First-principles data

Crystal & Symmetry & Case & Theory & Principal ¹³C hyperfine coupling constant of smallest magnitude [MHz] & Intermediate-magnitude principal value of the ¹³C hyperfine tensor [MHz] & Largest-magnitude principal value of the ¹³C hyperfine tensor [MHz] & Core spin-polarisation contribution to the ¹³C Fermi contact term [MHz] \\
\hline
beta-SiC & - & $\mathrm{C_{Si}}$-$\mathrm{Al_{Si}}$ complex, 3C polytype, charge 0, spin 1/2, about Cs symmetry, nucleus: C with 1 C at 1.69 Å and 3 Si at 1.92 to 1.93 Å, 2.6 Å from the atom with the most spin & HSE & 18.8 & 18.9 & 37.8 & -6.45 \\
cubic C & Fd-3m, No. 227 & point defect $\mathrm{Mo_{C}}$, charge -1, spin 1/2, about D2d symmetry, nucleus: C with 4 C at 1.53 to 1.55 Å, 4.38 Å from the atom with the most spin, mean of 4 alike & HSE & 2.19 & 2.27 & 2.97 & 0.02 \\